Computed values

r²SCAN+rVV10 run on Cl-terminated Si(100)-(2×1) (one Cl per dimer atom), surface Si atom (bonded to 3 Si, and to F of the adsorbate; 2.0 Å below the adsorbate-free surface's top heavy atom) beside reacted TaF5 (turned into ClF5Ta (with Cl from the slab, on Si)), surface coverage 0.85 nm⁻² (remark: other products may be lower) finished: length of the shortest silicon–silicon bond = 2.35 angstrom, longest Si–Si bond length = 2.45 angstrom, length of the Si-F bond to the adsorbed species = 1.67 angstrom